At the r²SCAN level, the 197Au Mössbauer spectrum of BaAu₂GeS₄ (C222₁) shows an Au quadrupole splitting of -5.02 mm/s, an electric field gradient V_zz at Au of -47.0 ×10²¹ V/m² and an asymmetry parameter of the electric field gradient at Au of 0.18.
According to r²SCAN, the 193Ir Mössbauer spectrum of Zr₃NiIr₂Zn₃ (P6̄2m) has an Ir quadrupole splitting of 4.48 mm/s, an electric field gradient V_zz at Ir of 29.1 ×10²¹ V/m² and an asymmetry parameter of the electric field gradient at Ir of 0.00.
At the r²SCAN level, the 193Ir Mössbauer spectrum of La₂Rh₃Ir (R3̄m) shows an Ir quadrupole splitting of -3.78 mm/s, an electric field gradient V_zz at Ir of -24.5 ×10²¹ V/m² and an asymmetry parameter of the electric field gradient at Ir of 0.00.
According to r²SCAN, the 197Au Mössbauer spectrum of SrPdAuAl₂ (P4/nmm) has an Au quadrupole splitting of 0.12 mm/s, an electric field gradient V_zz at Au of 1.09 ×10²¹ V/m² and an asymmetry parameter of the electric field gradient at Au of 0.00.
According to r²SCAN, the 197Au Mössbauer spectrum of Ta₆Nb₃Au (P2₁/m) has an Au quadrupole splitting of 0.70 mm/s, an electric field gradient V_zz at Au of 6.60 ×10²¹ V/m² and an asymmetry parameter of the electric field gradient at Au of 0.04.
At the r²SCAN level, the 193Ir Mössbauer spectrum of Ba₂Ir₂Ga (C2/c) shows an Ir quadrupole splitting of -3.76 mm/s, an electric field gradient V_zz at Ir of -23.3 ×10²¹ V/m² and an asymmetry parameter of the electric field gradient at Ir of 0.54.
According to r2SCAN+rVV10, the 197Au Mössbauer spectrum of Rb₄CuAuAs₂ (C2/m) has an Au quadrupole splitting of -5.62 mm/s, an electric field gradient V_zz at Au of -53.0 ×10²¹ V/m² and an asymmetry parameter of the electric field gradient at Au of 0.04.
At the r²SCAN level, the 193Ir Mössbauer spectrum of Ca₂NiIrSn₂ (Ibam) shows an Ir quadrupole splitting of -0.14 mm/s, an electric field gradient V_zz at Ir of -0.93 ×10²¹ V/m² and an asymmetry parameter of the electric field gradient at Ir of 0.01.
At the r²SCAN level, the 197Au Mössbauer spectrum of SrPtAuIn₂ (P4/nmm) shows an Au quadrupole splitting of 0.96 mm/s, an electric field gradient V_zz at Au of 9.08 ×10²¹ V/m² and an asymmetry parameter of the electric field gradient at Au of 0.00.
According to r²SCAN, the 193Ir Mössbauer spectrum of Mg₈IrBi₂ (C2/m) has an Ir quadrupole splitting of 1.15 mm/s, an electric field gradient V_zz at Ir of 7.23 ×10²¹ V/m² and an asymmetry parameter of the electric field gradient at Ir of 0.45.
According to r²SCAN, the 193Ir Mössbauer spectrum of TiNbRhIr (I4̄m2) has an Ir quadrupole splitting of 0.11 mm/s, an electric field gradient V_zz at Ir of 0.68 ×10²¹ V/m² and an asymmetry parameter of the electric field gradient at Ir of 0.00.
At the r²SCAN level, the 197Au Mössbauer spectrum of CaAu₂Ge₂ (I4/mmm) shows an Au quadrupole splitting of -2.73 mm/s, an electric field gradient V_zz at Au of -25.8 ×10²¹ V/m² and an asymmetry parameter of the electric field gradient at Au of 0.00.
At the r²SCAN level, the 197Au Mössbauer spectrum of Ca₈Cu₂Au (Cm) shows an Au quadrupole splitting of -1.02 mm/s, an electric field gradient V_zz at Au of -9.52 ×10²¹ V/m² and an asymmetry parameter of the electric field gradient at Au of 0.20.
At the r2SCAN+rVV10 level, the 197Au Mössbauer spectrum of Bi2AuSe2 (P21/m) shows an Au quadrupole splitting of 1.48 mm/s, an electric field gradient V_zz at Au of 13.8 ×10²¹ V/m² and an asymmetry parameter of the electric field gradient at Au of 0.26.
According to r²SCAN, the 193Ir Mössbauer spectrum of FeRh₂Ir (Cmmm) has an Ir quadrupole splitting of -0.48 mm/s, an electric field gradient V_zz at Ir of -3.10 ×10²¹ V/m² and an asymmetry parameter of the electric field gradient at Ir of 0.17.
According to r²SCAN, the 197Au Mössbauer spectrum of AuGa (Pnma) has an Au quadrupole splitting of -1.09 mm/s, an electric field gradient V_zz at Au of -9.45 ×10²¹ V/m² and an asymmetry parameter of the electric field gradient at Au of 0.75.
At the r²SCAN level, the 197Au Mössbauer spectrum of Ag2Au2Bi (C2/m) shows an Au quadrupole splitting of -0.47 mm/s, an electric field gradient V_zz at Au of -4.46 ×10²¹ V/m² and an asymmetry parameter of the electric field gradient at Au of 0.04.
According to r²SCAN, the 197Au Mössbauer spectrum of Fr₃AuSn₄ (Pmmn) has an Au quadrupole splitting of -4.33 mm/s, an electric field gradient V_zz at Au of -40.8 ×10²¹ V/m² and an asymmetry parameter of the electric field gradient at Au of 0.10.
According to r²SCAN, the 197Au Mössbauer spectrum of LaScAu₂ (P4/mmm) has an Au quadrupole splitting of -2.00 mm/s, an electric field gradient V_zz at Au of -18.8 ×10²¹ V/m² and an asymmetry parameter of the electric field gradient at Au of 0.00.
According to r²SCAN, the 197Au Mössbauer spectrum of BaCaAu₂ (P6₃/mmc) has an Au quadrupole splitting of 0.64 mm/s, an electric field gradient V_zz at Au of 5.99 ×10²¹ V/m² and an asymmetry parameter of the electric field gradient at Au of 0.00.
According to r²SCAN, the 197Au Mössbauer spectrum of Na2Au2SeS (Amm2) has an Au quadrupole splitting of -5.68 mm/s, an electric field gradient V_zz at Au of -53.1 ×10²¹ V/m² and an asymmetry parameter of the electric field gradient at Au of 0.23.
According to r²SCAN, the 197Au Mössbauer spectrum of CrPd₅Au₂ (I4/mmm) has an Au quadrupole splitting of 1.02 mm/s, an electric field gradient V_zz at Au of 9.49 ×10²¹ V/m² and an asymmetry parameter of the electric field gradient at Au of 0.24.
At the r2SCAN+rVV10 level, the 197Au Mössbauer spectrum of Na₂AuSb (Cmcm) shows an Au quadrupole splitting of -4.52 mm/s, an electric field gradient V_zz at Au of -40.5 ×10²¹ V/m² and an asymmetry parameter of the electric field gradient at Au of 0.57.
At the r²SCAN level, the 197Au Mössbauer spectrum of BaAgAuF₆ (C2) shows an Au quadrupole splitting of -1.51 mm/s, an electric field gradient V_zz at Au of -14.1 ×10²¹ V/m² and an asymmetry parameter of the electric field gradient at Au of 0.31.